{"compound": "N adsorbed on the clean m-ZrO2(-111) surface", "system": "coverage 0.75 per nm²", "method": "r2SCAN+rVV10", "remark": "a bond of the surface opens", "minimum N-Zr distance between adsorbate N and surface Zr [angstrom]": 2.10, "minimum N-O distance between adsorbate N and surface O [angstrom]": 1.29}
{"compound": "a stack of MoS2, WS2 and WS2 (bottom to top) in AbA CaC BcB stacking", "system": "sites lettered from the bottom, anions in capitals, strained to a common lattice", "method": "DFT (LDA)", "remark": "not checked against measurements", "interlayer distance between the facing atomic planes of layers 1 and 2 from the bottom [angstrom]": 2.911, "interlayer distance between the facing atomic planes of layers 2 and 3 from the bottom [angstrom]": 2.939}
{"compound": "conversion of MoF2* and H* into MoF* and HF* over the silicon-terminated (10-11) facet of hexagonal MoSi2", "method": "harmonic transition-state theory on optB88-vdW//rev-vdW-DF2", "remark": "the same calculation in rev-vdW-DF2 missed its lab check on barriers; the saddle is only one stage's, and another may be higher; DFT didn't follow the whole path", "lg(k_f/s⁻¹) at 200 °C, site-normalised, unit coverages": -1.4, "lg(k_f/s⁻¹) at 300 °C, site-normalised, unit coverages": 1.3, "lg(k_f/s⁻¹) at 400 °C, site-normalised, unit coverages": 3.2, "base-10 logarithm of the per-site reverse rate constant in s⁻¹ at 300 °C and unit coverages": 8.7}
{"compound": "gas-phase dissociation Zr(SiMe3)Cl3 → ZrCl3 + SiMe3", "method": "PBE0-D3(BJ)//ωB97X-D3(BJ)", "remark": "not checked against measurements", "0 K bond dissociation energy [eV]": 2.37}
{"compound": "substrate-free (001) film of beta-Ga2O3 (C2/m) made up of 6 cationic layers", "system": "indexed on a 12.2 × 3.0 × 5.8 Å cell, 2×1 cell, with 2 NH3 taken up on each face per 37 Å² cell", "method": "r2SCAN+rVV10", "remark": "not checked against measurements; sensitive to the arrangement of H", "interlayer spacing between cation layers 1 and 2 (numbered from the surface with the higher vacuum level) [angstrom]": 2.715, "interlayer spacing between cation layers 2 and 3 (numbered from the surface with the higher vacuum level) [angstrom]": 2.930, "interlayer spacing between cation layers 3 and 4 (numbered from the surface with the higher vacuum level) [angstrom]": 2.713, "interlayer spacing between cation layers 4 and 5 (numbered from the surface with the higher vacuum level) [angstrom]": 2.930, "interlayer spacing between cation layers 5 and 6 (numbered from the surface with the higher vacuum level) [angstrom]": 2.714}
{"compound": "CH3Cl* → CH3* + Cl* on Si-terminated HfSi(210) (b < c < a)", "method": "harmonic transition-state theory on RPBE//rev-vdW-DF2", "log10(k_1/s⁻¹), forward step, T = 200 °C": 4.6, "log10(k_1/s⁻¹), forward step, T = 300 °C": 6.0, "log10(k_1/s⁻¹), forward step, T = 400 °C": 7.0, "base-10 logarithm of the per-site reverse rate constant in s⁻¹ at 300 °C and unit coverages": -3.4, "log10 of the fraction of gas-phase collisions with the surface that lead to reaction at 300 °C": -7.5}
{"compound": "monoclinic HfO2", "space_group": "P21/c", "system": "Ni_Hf, net spin 2 μB at charge 0 and 1 μB at charge -1", "method": "DFT (r2SCAN)", "remark": "the spin is unsure; this method missed its lab check", "transition level ε(0/−1) measured from the VBM [eV]": 0.31, "transition level ε(0/−1) measured down from the CBM [eV]": 4.27}
{"compound": "gaseous Rh(O2CH)3⁻", "system": "anion of: tris(formato)rhodium", "method": "ωB97M-V//ωB97X-D3(BJ)", "lowest-energy spin multiplicity": 2}